DFT results

ωB97X-D3(BJ) run on activated complex in the gas-phase protolytic reaction between ZrF4 and HCl that yields ZrClF3 and HF, on the singlet potential energy surface finished: bond-forming H···F distance = 1.21 Å, MBO(H···F) for the bond being formed = 0.37